Computed values

[DFT (PBEsol)] tetragonal BaLi₂GeO₄(100) (space group No. 121), 5.4 Å thin film: ionisation energy = 5.6 eV